First-principles data

At the PBEsol level, Bi₄CuAu₅ (I4, tetragonal) (remark: without LO-TO splitting) shows a highest phonon wavenumber at q = 0 (without LO–TO splitting) of 188 1/cm.
At the PBEsol level, CuCoHf₂ (P4/mmm, tetragonal) shows a mean atomic volume of 15.6 A^3/atom.
At the DD-r2SCANH level, Ir substituting for Cu in CuPN2 (I-42d) (1 in 10) (remark: doubtful) shows a theoretical largest gap near EF of 1.921 eV.
At the r2SCAN level, BiLaO₂Se (P2₁/m, monoclinic) (remark: doubtful) shows a harmonic mean of the directional hole effective masses of 1.009 m_e.
At the PBEsol level, neutral Ni on the Si site (site 2 of 2) in NiZr₂Si₃ (Fmmm, orthorhombic) (24-atom supercell) shows a density of states within about 0.4 eV of the Fermi energy of 0.438 states/eV per atom.
According to MS-B86bl, Zr₂PdCo₃Si₄ (C222, orthorhombic) has a heat of formation of -0.78 eV atom⁻¹.
According to r2SCAN, Zr₆CN₂ (P3̄1m, trigonal) has a density of states within about 0.4 eV of the Fermi energy of 0.750 states/eV per atom.
At the BEEF-vdW level, AlGa₂BiN₄ (Ama2, orthorhombic) shows a theoretical E_gap of 0.47 eV.
According to HSE06, GeAl₂O₄ (Ama2, orthorhombic) has a lattice parameter along the a axis of 8.119 angstrom, a lattice parameter b of 9.604 angstrom and a unit cell dimension c of 4.971 angstrom.
According to MACE-MPA-0 (machine-learned potential), AlPtSr₂ (R3m, rhombohedral) has a C44 of 7.23 GPa, a VRH Poisson's ratio of 0.327, a longitudinal wave velocity of the polycrystalline aggregate of 2.723 km/s, a transverse acoustic velocity vT in polycrystalline form of 1.381 km/s and a Debye temperature from elastic constants of 142.2 K.
According to r2SCAN, the (100) face of GaCu₇Si₂ (I4/mmm, tetragonal) (5.9 Å slab) has a density of states within about 0.2 eV of the Fermi energy of 0.286 states/eV per atom.
According to r2SCAN, a (100) film of CaPd2Sn (about 8 Å thick (on the ordered crystal's own axes)) has an E_vac − EF of 3.36 eV.